GGA-PBE run on ordered Sb2S1.5Se0.5Te, tin on the antimony site (Sn_Sb) (site 3 of 4) in a sheet, 1 in every 16 substituted finished: largest local magnetic moment (spin contribution) = 0.137 μ_B
DFT-LDA run on PtAl, (110) film, about 13 Å thick, with Ge for the outermost Al finished: calculated energy gap = 0.00 eV
TPSS run on Al1 Ga1 O3(11-20) surface in R3m, no. 160, t_film = 10.8 Å finished: ionisation energy = 6.78 eV
PBE+D3(BJ) run on ordered In0.5Ga0.5S0.5Se0.5 in R3m, no. 160, nanosheet, 1 monolayer finished: mean nearest-neighbour (NN) spacing = 2.509 angstrom, thickness d from the bottommost to the topmost atom = 5.022 angstrom, lattice constant a = 3.816 angstrom
GGA-PBE run on C1 Cs1 N1 S1 in Pnma, no. 62, gallium on the carbon site (Ga_C), 1 in every 8 substituted finished: total magnetic moment per cell = 1 μ_B, largest local magnetic moment (spin contribution) = 0.544 μ_B
GGA-PBEsol run on ordered HfTa0.5Nb0.5C2 in P2/m, no. 10 finished: lattice constant a = 5.529 angstrom, lattice constant b = 3.190 angstrom, lattice parameter c = 5.546 angstrom
r²SCAN run on hexagonal zinc telluride in P6_3mc, no. 186 (remark: doubtful: it includes the strain energy of another functional's geometry) finished: enthalpy of formation = -0.56 eV atom⁻¹ [measured: ZnTe (F-43m): formation enthalpy = -28.5 kcal/mol, or -0.618 eV/atom (298 K)]
GGA-PBEsol run on Ga2AlP3 in P3m1, (11-20) surface, 5.8 Å film finished: ionisation energy = 5.50 eV
DFT-LDA run on Al1 B2 In2 Sb5 in C222_1, no. 20 (remark: doubtful: it includes the strain energy of another functional's geometry) finished: enthalpy of formation = 0.27 eV atom⁻¹
GGA-PBE run on ordered PbS0.5Se0.5(110) surface in P4/mmm, no. 123, t_film = 12.0 Å (remark: doubtful: it includes the strain energy of another functional's geometry) finished: surface energy γ = 0.16 J/m²
PET-OMat-S (machine-learned potential) run on niobium iron antimonide (NbFeSb) in F-43m, no. 216, (110) facet, t_film = 10.4 Å finished: surface energy γ = 1.72 J/m²
HSE06@PBE run on ordered Sn0.5Si0.5O2 in C2, no. 5 finished: calculated energy gap = 4.32 eV